| Crystal | Space group | Case | Method | Remark | Substitutional energy [eV] |
|---|---|---|---|---|---|
| GeSi11 | C222 | Bi atom occupying a Ge lattice site, 1 out of 4 | optB88-vdW | doubtful: it includes the strain energy of another functional's geometry | 1.77 |
| La4Ti3O12 | R-3 | Ta atom occupying a Ti lattice site (site 2 of 2), 1 out of 6 | r2SCAN+D3(BJ)-ATM | - | 1.46 |
| gamma-TeO2 | P212121 | As substituting for O (next to 1 Te), 1 in 16 | SevenNet-0+D3(BJ) (machine-learned potential) | doubtful: it relaxed to a cell whose proportions differ from the given one's by over 8% | 3.81 |
| D019 Fe3Ga | - | Pd atom occupying a Fe lattice site, 1 out of 18 | DFT (r2SCAN) | - | -0.39 |
| Sc2Ru3Ni | R-3m | Mn atom occupying a Sc lattice site, 1 out of 8 | MACE-MPA-0 (machine-learned potential) | - | 1.88 |
| Mo3Te4 | R-3 | B atom occupying a Te lattice site (3-fold site), 1 out of 16 | TM | doubtful: it includes the strain energy of another functional's geometry | 3.23 |
| Fe3Al (triiron aluminide) | Fm-3m | Hg atom occupying an Al lattice site, 1 out of 8 | DFT (r2SCAN) | - | 2.22 |
| NH4At | P-43m | P atom occupying a N lattice site, 1 out of 8 | DFT (r2SCAN) | - | 2.08 |
| Ti8GaC4 | C2/m | Ta atom occupying a Ti lattice site (site 2 of 2), 1 out of 16 | PET-OMat-S (machine-learned potential) | - | 0.24 |
| Sc3VO7 | C2221 | Mo atom occupying a vanadium lattice site, 1 out of 4 | DFT (r2SCAN) | - | 1.66 |
| LaCu2BiO2Te2 | P4mm | Sn atom occupying a Bi lattice site, 1 out of 4 | DFT (PBEsol) | - | -0.38 |
| Sc2C3N6 | R-3c | Ge atom occupying a C lattice site, 1 out of 12 | hybrid DFT (HSE06) | - | 2.89 |
| Sc4Pt2Zn | R-3m | Mg substituting for Sc (11-fold site), 1 in 16 | r2SCAN+SOC | - | 0.26 |
| Ca3Pd9B2Ge | P-3 | Cd substituting for Ca (12-fold site), 1 in 9 | DFT (r2SCAN) | - | 1.07 |
| Sc2S2Se | Immm | Y atom occupying a Sc lattice site, 1 out of 18 | MACE-MPA-0 (machine-learned potential) | - | -0.31 |
| Cd4S3Se | R3m | Zn atom occupying a Cd lattice site (site 1 of 8), 1 out of 24 | DFT (PBEsol) | - | -0.21 |
| KNa2Cu3P2 | R-3m | Zn atom occupying a Cu lattice site, 1 out of 12 | hybrid DFT (HSE06) | - | 0.79 |
| alpha-RbN3 | I4/mcm | Cs substituting for Rb, 1 in 8 | vdW-DF2 | - | 0.04 |
| 15R-silicon carbide | - | Re atom occupying a Si lattice site (site 4 of 5), 1 out of 35 | DFT (r2SCAN) | - | 5.00 |
| Au5CuBi | P4/mmm | Zn atom occupying a Cu lattice site, 1 out of 4 | r2SCAN+rVV10 | - | -0.43 |
| Mg2Sc2Ir4B | I4/mmm | N atom occupying a B lattice site, 1 out of 4 | SOGGA11 | doubtful: it includes the strain energy of another functional's geometry | 1.58 |
| Sc4C3 | I-43d | Te substituting for Sc, 1 in 16 | TPSS | doubtful: it includes the strain energy of another functional's geometry | 4.33 |
| CdSiP2 (cadmium silicon phosphide) | I-42d | Cu atom occupying a Si lattice site, 1 out of 10 | DFT (r2SCAN) | doubtful | 2.51 |
| L12 TiPd3 | Pm-3m | Cd atom occupying a Pd lattice site, 1 out of 24 | hybrid DFT (HSE06) | - | 1.96 |
| Mg2Mo3O8 | P63mc | Cd substituting for Mo, 1 in 6 | DFT (PBEsol) | doubtful: this method may have relaxed the cell to another structure than the given one | 3.49 |
| Na2UO4 (sodium monouranate) | Pbam | Ca atom occupying a Na lattice site, 1 out of 8 | DFT (PBEsol) | - | -2.36 |
| VW2Si6 | I4/mmm | Ta atom occupying a vanadium lattice site, 1 out of 4 | rev-vdW-DF2 | doubtful: it includes the strain energy of another functional's geometry | 0.21 |
| Hf6VAs2 | P31m | Zr atom occupying a Hf lattice site (12-fold site), 1 out of 18 | DFT (r2SCAN) | - | -0.04 |
| Pd3Se4 | I41/amd | Cl atom occupying a Se lattice site, 1 out of 16 | DFT (PBEsol) | - | 0.11 |
| K2MnGeF6 | R-3 | Ag substituting for Ge, 1 in 4 | hybrid DFT (HSE06) | doubtful: it includes the strain energy of another functional's geometry | 1.68 |
| HfPtS2Se2 | P3m1 | As atom occupying a Se lattice site (next to 3 Pt), 1 out of 8 | HSE06+D3(BJ) | - | 0.99 |
| K3TeH | Pm-3m | S atom occupying a Te lattice site, 1 out of 8 | DFT (PBEsol) | - | 0.32 |